DFT results

ZnGaInO4 (P2/m), N-on-O substitution paired with a N-on-O substitution (N_O–N_O), row-ordered Ga/Zn, charge state -1, C1 symmetry
functional: HSE06 at r2SCAN's lattice
mean N–Ga distance over 2 neighbors of the defect N with the shorter nearest-Ga distance: 1.865 Å
mean bond length d_N–Ga over 2 bonds of the defect N whose shortest bond to Ga is the longer of the two: 1.923 Å